DFT results

low-density amorphous structure of InGaZnO₄ at 5.53 grams per cubic centimetre, 11 O atoms (those within 4 Å of the defect) at an O vacancy (charge +2; the missing O was bonded to 2 In, 1 Ga and 1 Zn; nearest metals Zn at 2.2 Å, In at 2.5 Å, In at 2.6 Å, Ga at 3.0 Å and Ga at 3.3 Å) / DFT-r2SCAN (remark: not checked against measurements; a learned potential made the glass; includes a lasting rearrangement of the glass; without the cell's charged background, about 0.2 eV higher per unit of positive charge) / mean O 1s binding energy shift in the initial-state approximation, relative to the same atoms without the defect 0.05 eV